Calculated properties

Crystal	Space group	Method	Remark	Highest optical phonon frequency at Γ [1/cm]
V5Pd	P4/mmm	PET-OMAD-S (machine-learned potential)	without LO-TO splitting	276
KH₂PO₃Se	Cm, #8	MACE-MPA-0 (machine-learned potential)	without LO-TO splitting	2729
Ba₂Sb₂O₇	C2/m, #12	MACE-MPA-0 (machine-learned potential)	without LO-TO splitting	739
ZnHfF6	P-31c	SevenNet-0 (machine-learned potential)	without LO-TO splitting	609
C₂₆H₈Cl₂F₁₄N₂O₄	P1̄, #2	rVV10	without LO-TO splitting	3133
LaMnSiN	P4/nmm	DFT (LDA)	without LO-TO splitting	733
Sr₆TaSe₈	Fm3̄m, #225	SevenNet-0 (machine-learned potential)	without LO-TO splitting	150
HfSi₅N₈	F4̄3m, #216	DFT-PBEsol	without LO-TO splitting	1063